rutile GeO2 [P4_2/mnm, tetragonal], Ag-on-Ge substitution, charge -1, spin 1, about D2h symmetry, nucleus: Ge with 6 O at 1.82 to 1.93 Å, 2.91 Å from the atom with the most spin, mean of 2 alike
functional: r2SCAN on HSE06 geometries
⁷³Ge quadrupolar coupling constant: -28.0 MHz
integrated spin magnetization in the atom's Voronoi volume: -0.002 electrons